DFT results

r²SCAN predicts that a Se_O center in baddeleyite (zirconium oxide) (on the O site with 3 Zr neighbours at a mean 2.09 Å, net spin 0 μB at charge +8 and 1 μB at charge +7) (remark: it has rearranged away from the named sites; one charge is never the lowest (negative U); an unsure charge correction; from an extrapolated curve; such barriers missed their lab check, and real ones can be far lower) has a Marcus activation energy for electron capture by the defect in charge state +8 of 0.69 eV.
RPBE predicts that F diffusion along the Σ17 (530)[001] symmetric tilt grain boundary in bcc W (remark: the same calculation in r2SCAN missed its lab check) has an E_seg relative to the most stable bulk W site (negative = bound) of -2.79 eV.